* lead tetragermanate (P-6c2): GGA-PBEsol formation energy -1.7 eV/atom
* Ag2CuPS4 (I-4): r²SCAN lattice constant a 5.639 Å, lattice constant c 9.995 Å